Li6HgO4 (P42/nmc, tetragonal) | DFT-PBE | conduction-band effective mass 0.54 mₑ